Simulation summary

Crystal	Symmetry	Theory	Result
HgTeF6	P-31c	r²SCAN	hole effective mass in the ab plane 1.1 m0; effective mass of holes in the c direction 0.89 m0
AgHgInF6	P42nm	r²SCAN	hole effective mass in the ab plane 3.3 m0
MgBe2N2	P-3m1	r²SCAN	hole effective mass in the ab plane 1.0 m0; effective mass of holes in the c direction 2.9 m0
K5IO6	C2/m	r²SCAN	hole effective mass along a direction 3° from [10−1] 8.5 m0; hole effective mass along [101] 11 m0; m*_h,b 26 m0
C14H6Cl2F4N6	P21/c	r2SCAN+rVV10	hole effective mass perpendicular to the ab plane 0.76 m0; m*_h,b 24 m0; a-axis hole mass m_h,a 50 m0
NbAsO4	Pnna	r²SCAN	a-axis hole mass m_h,a 2.5 m0; effective mass of holes in the c direction 2.7 m0; m*_h,b 4.7 m0
V2O3(OH)3	P-1	r2SCAN+U	effective mass of holes in the c direction 16 m0
barium lanthanum indate	Pca21	r²SCAN	m*_h,b 0.80 m0; effective mass of holes in the c direction 1.0 m0
CdSb2H4F16	P-1	r2SCAN+rVV10	hole effective mass along a direction 22° from [1−10] 4.6 m0; hole eff. mass (18° from ab-plane normal) 9.2 m0; hole effective mass along a direction 21° from [110] 29 m0
NaBiPo2	R-3m	r2SCAN+rVV10	hole effective mass in the ab plane 0.47 m0; effective mass of holes in the c direction 1.1 m0
ScAl2F9	P-3m1	r²SCAN	hole effective mass in the ab plane 3.3 m0; effective mass of holes in the c direction 3.7 m0
SrBiBS4	C2/m	r2SCAN+rVV10	m*_h,b 0.40 m0; hole effective mass along [10−1] 0.75 m0; hole eff. mass (25° from ab-plane normal) 5.0 m0